Calculated properties

r²SCAN+rVV10 predicts that the etch step (*O)3SiF + ClF3(g) → (*O)2SiF2 + *OClF2 (ClF3 breaking the Si-O back bond) on a-SiO<sub>2</sub> (4.1 F/nm²) (at the Si that starts bonded to F at 1.56, O at 1.61, O at 1.62 and O at 1.64 Å, whose 1.64 Å bond breaks, 1.45 nm² cell) (remark: not checked against measurements; one patch of a glass that a learned potential made; one site of one small amorphous model; the surface is metastable, as it has a lower form) has an initial-state adsorption energy E<sub>ad</sub> (negative for binding) of -0.54 eV, a reaction energy from separated reactants to product of -1.30 eV and a reaction energy at the most favourable site found (product relative to separated reactants) of -1.97 eV.